amorphous 37La2O3-63ZrO2 (mol%) was studied in r²SCAN with HSE06's shift (remark: a learned potential made the glass), where its calculated optical band gap E_g from the Tauc plot equals 5.19 eV and its n (λ = 633 nm) equals 2.108.
Within r²SCAN with HSE06's shift, a-Sb10Ge9Se81 (remark: a learned potential made the glass; this method failed a lab check: Tauc gap, between like materials) is found to have a calculated optical band gap E_g from the Tauc plot of 1.48 eV.
a-Si0.65Al0.23B0.12O0.482N0.895 was studied in r²SCAN with HSE06's shift (remark: a learned potential made the glass), where its calculated optical band gap E_g from the Tauc plot equals 4.96 eV and its n (λ = 633 nm) equals 1.875.
amorphous Al68Si32 oxide was studied in r²SCAN with HSE06's shift (remark: a learned potential made the glass), where its calculated optical band gap E_g from the Tauc plot equals 5.93 eV and its n (λ = 633 nm) equals 1.617.
a-Si37Ge10Se53 was studied in r²SCAN with HSE06's shift (remark: a learned potential made the glass; this method failed a lab check: Tauc gap, between like materials), where its calculated optical band gap E_g from the Tauc plot equals 1.84 eV.
Within r²SCAN with HSE06's shift, amorphous 56.2La2O3-43.8SrO (mol%) (remark: a learned potential made the glass) is found to have a calculated optical band gap E_g from the Tauc plot of 4.67 eV and a n (λ = 633 nm) of 2.005.
a-Ge46As16Se38 was studied in r²SCAN with HSE06's shift (remark: a learned potential made the glass; this method failed a lab check: Tauc gap, between like materials), where its calculated optical band gap E_g from the Tauc plot equals 0.684 eV.
amorphous 78.7HfO2-9.3Y2O3-12ZrO2 (mol%) was studied in r²SCAN with HSE06's shift (remark: a learned potential made the glass), where its calculated optical band gap E_g from the Tauc plot equals 5.39 eV and its n (λ = 633 nm) equals 2.111.
a-Sb28Ge13Se59 was studied in r²SCAN with HSE06's shift (remark: a learned potential made the glass; this method failed a lab check: Tauc gap, between like materials), where its calculated optical band gap E_g from the Tauc plot equals 1.35 eV.
amorphous 74HfO2-9ZrO2-17TeO2 (mol%) was studied in r²SCAN with HSE06's shift (remark: a learned potential made the glass), where its calculated optical band gap E_g from the Tauc plot equals 4.38 eV and its n (λ = 633 nm) equals 2.107.
Within r²SCAN with HSE06's shift, amorphous Sb27Si19Se54 (remark: a learned potential made the glass; this method failed a lab check: Tauc gap, between like materials) is found to have a calculated optical band gap E_g from the Tauc plot of 1.27 eV.
amorphous 95.8HfO2-4.2Lu2O3 (mol%) was studied in r²SCAN with HSE06's shift (remark: a learned potential made the glass), where its calculated optical band gap E_g from the Tauc plot equals 5.51 eV and its n (λ = 633 nm) equals 2.080.
Within r²SCAN with HSE06's shift, a-Zr0.66La0.28Al0.06O0.896N0.623 (remark: a learned potential made the glass) is found to have a calculated optical band gap E_g from the Tauc plot of 3.17 eV and a n (λ = 633 nm) of 2.420.
Within r²SCAN with HSE06's shift, a-P15Te85 (remark: a learned potential made the glass; this method failed a lab check: Tauc gap, between like materials) is found to have a calculated optical band gap E_g from the Tauc plot of 0.505 eV.
a-Hf0.94Si0.06O1.607N0.262 was studied in r²SCAN with HSE06's shift (remark: a learned potential made the glass), where its calculated optical band gap E_g from the Tauc plot equals 4.20 eV and its n (λ = 633 nm) equals 2.165.
Within r²SCAN with HSE06's shift, amorphous 57.7ZrO2-28.2Al2O3-14.1HfO2 (mol%) (remark: a learned potential made the glass) is found to have a calculated optical band gap E_g from the Tauc plot of 5.25 eV and a n (λ = 633 nm) of 2.009.
Within r²SCAN with HSE06's shift, amorphous 57.1HfO2-37SiO2-5.8La2O3 (mol%) (remark: a learned potential made the glass) is found to have a calculated optical band gap E_g from the Tauc plot of 5.82 eV and a n (λ = 633 nm) of 1.881.
amorphous Zr66Ge25Pb9 oxide was studied in r²SCAN with HSE06's shift (remark: a learned potential made the glass), where its calculated optical band gap E_g from the Tauc plot equals 4.63 eV and its n (λ = 633 nm) equals 2.104.
amorphous 70SnO2-30HfO2 (mol%) was studied in r²SCAN with HSE06's shift (remark: a learned potential made the glass), where its calculated optical band gap E_g from the Tauc plot equals 2.98 eV and its n (λ = 633 nm) equals 2.056.
Within r²SCAN with HSE06's shift, amorphous 47.5ZrO2-42TiO2-10.5Nb2O5 (mol%) (remark: a learned potential made the glass) is found to have a calculated optical band gap E_g from the Tauc plot of 4.20 eV and a n (λ = 633 nm) of 2.284.
Within r²SCAN with HSE06's shift, amorphous B47Al33Si20 oxynitride with 45% N (remark: a learned potential made the glass) is found to have a calculated optical band gap E_g from the Tauc plot of 5.04 eV and a n (λ = 633 nm) of 1.740.
amorphous 35.1Al2O3-41.9ZrO2-23SiO2 (mol%) was studied in r²SCAN with HSE06's shift (remark: a learned potential made the glass), where its calculated optical band gap E_g from the Tauc plot equals 5.38 eV and its n (λ = 633 nm) equals 1.819.
Within r²SCAN with HSE06's shift, amorphous 55SiO2-39.2MgO-5.8Al2O3 (mol%) (remark: a learned potential made the glass) is found to have a calculated optical band gap E_g from the Tauc plot of 6.10 eV and a n (λ = 633 nm) of 1.577.
Within r²SCAN with HSE06's shift, a-Ge22Te59Se19 (remark: a learned potential made the glass; this method failed a lab check: Tauc gap, between like materials) is found to have a calculated optical band gap E_g from the Tauc plot of 0.846 eV.